| formula | symmetry | case | method | result |
|---|---|---|---|---|
| orthorhombic PtAu5 | Cmmm | -1.2% biaxial strain in the (100) plane | DFT-LDA | density of states within about 0.2 eV of the Fermi level 0.313 states/eV per atom |
| CaLa2Ru | P4/mmm | - | r²SCAN | density of states within about 0.2 eV of the Fermi level 0.976 states/eV per atom; Drude plasma energy (mean over directions) 2.898 eV; Drude plasma energy (in the basal plane) 3.046 eV; Drude plasma energy (along c) 2.578 eV; resistivity times mean free path, ρλ (mean over directions) 22.10 10⁻¹⁶ Ω m²; resistivity times mean free path, ρλ (in the basal plane) 19.54 10⁻¹⁶ Ω m² |
| hexagonal MgLuZn | P-62m | - | r²SCAN-L | density of states within about 0.2 eV of the Fermi level 0.621 states/eV per atom |
| rhombohedral Ca2Rh3Zn | R-3m | - | GGA-PBEsol | density of states within about 0.2 eV of the Fermi level 0.891 states/eV per atom; shear modulus (Hill average) 44.70 GPa; Young's modulus (Hill average) 119.1 GPa; elastic constant C11 191.8 GPa; elastic constant C12 103.3 GPa; elastic constant C13 70.49 GPa |
| trigonal TiV2S4Se2 | P-3m1 | on the lattice of TiSn2S4Se2 | rVV10 | density of states within about 0.2 eV of the Fermi level 0.816 states/eV per atom; spin polarisation near the Fermi level 73.89 %; largest spin moment on one atom 1.322 μB |
| orthorhombic TaTiN2 | Pmma | - | HSE | density of states within about 0.2 eV of the Fermi level 0.333 states/eV per atom |
| TiNi | P4/nmm | - | GGA-PBEsol | density of states within about 0.2 eV of the Fermi level 1.234 states/eV per atom; mean Fermi velocity 1.973 10⁵ m/s |
| hexagonal Ta4GeSiN2 | P-6m2 | on the lattice of V4GeSiN2 | HSE | density of states within about 0.2 eV of the Fermi level 0.446 states/eV per atom |